Calculated properties

Q: What does r2SCAN meta-GGA give for NaEuPt2P2 (P63/mmc, #194)?
A: The plasma frequency is 4.64 eV, the rms Fermi velocity is 4.55 ×10⁵ m/s, the resistivity times mean free path is 13.9 ×10⁻¹⁶ Ω m², the lowest plasma frequency is 2.11 eV, the highest plasma frequency is 5.49 eV and the resistivity times mean free path along best axis is 10.8 ×10⁻¹⁶ Ω m².

Q: What does r2SCAN meta-GGA give for Y8Te (P-62m)?
A: The calculated band gap with spin-orbit coupling is 0.00 eV.

Q: What does r²SCAN+rVV10 give for KAgCu2Cl4 (I222, #23)?
A: The field gradient Vzz (K) is 0.40 ×10²¹ V/m², the field gradient's asymmetry (K) is 0.54, the quadrupole coupling size (K) is 0.584 MHz, the highest NQR line (K) is 0.306 MHz, the field gradient Vzz (Ag) is -3.12 ×10²¹ V/m² and the field gradient's asymmetry (Ag) is 0.08.

Q: What does r²SCAN+rVV10 give for C14H10CdN12S2 (C2/c)?
A: The field gradient Vzz (Cd) is -3.06 ×10²¹ V/m², the field gradient's asymmetry (Cd) is 0.88, the field gradient Vzz (S) is 20.9 ×10²¹ V/m², the field gradient's asymmetry (S) is 0.22, the quadrupole coupling size (S) is 35.1 MHz and the highest NQR line (S) is 17.7 MHz.

Q: What does r2SCAN meta-GGA give for Co2GeS4 (Fd-3m, #227)?
A: The energy of formation is -0.39 eV/atom.

Q: What does r²SCAN+rVV10 give for NaAg4Br6 (Amm2, #38)?
A: The reflectance (450 nm) is 11 %, the reflectance (550 nm) is 8 %, the reflectance (633 nm) is 6 % and the reflectance (650 nm) is 5 %.

Task: estimate the r²SCAN shifted to the HSE06 gap result for Li2U3V2O15 (I41/amd, #141).
Answer: onset of direct absorption at 1 per μm 4.40 eV, calculated onset above band gap 0.13 eV, onset of direct absorption at 10 per μm 4.47 eV, direct absorption at 589 nm 0.00 per μm and efficiency of an ideal solar cell 0.5 μm thick by direct absorption 0.0 %

Q: What does r2SCAN meta-GGA give for Sc4Ru2CuAl (R-3m, #166)?
A: The plasma frequency is 4.24 eV, the rms Fermi velocity is 4.80 ×10⁵ m/s, the resistivity times mean free path is 13.9 ×10⁻¹⁶ Ω m², the lowest plasma frequency is 3.98 eV, the highest plasma frequency is 4.36 eV and the resistivity times mean free path along best axis is 13.1 ×10⁻¹⁶ Ω m².